Calculated properties

r²SCAN ΔSCF on r²SCAN+rVV10 geometries gives a Si atom (bonded to 3 Cl and Si; one of 2 alike) of intact adsorbed Si2Cl6 on AlN(101̄0) (clean surface) (θ = 1.08 nm⁻²) (remark: not checked against measurements; at best metastable, as a reacted form is lower) an initial-state part of the Si 2p3/2 shift (relative to Si bonded to 3 Cl and Si in gaseous Si2Cl6) of 0.97 eV.
r²SCAN ΔSCF on r²SCAN+rVV10 geometries gives a Si atom (bonded to 4 O) of intact adsorbed Si(OMe)4 on bare Cu(111) surface (θ = 1.14 nm⁻²) (remark: not checked against measurements) an initial-state part of the Si 2p3/2 shift (relative to Si bonded to 4 O in gaseous Si(OMe)4, after adding the adsorbate-free surface's work function) of 1.81 eV.